Simulation summary

According to r2SCAN+rVV10, a surface O atom (bonded to In, and to Hf of the adsorbate; accepting an H bond from O; 0.7 Å above the adsorbate-free surface's top heavy atom) beside the adsorbed product of the step O-H* + Hf(NEtMe)4 → O-Hf(NEtMe)3* + HNEtMe on hydroxylated (111)-oriented slab of bixbyite In2O3 with 3.4 bridged OH groups per nm² (coverage 0.56 per nm²) (remark: the product may have lower forms) has a bond length d(O-In) of 2.09 Å, a bond length between surface O and adsorbate Hf of 1.91 Å and a d(H···A) of the H-bond accepted from O of 1.84 Å.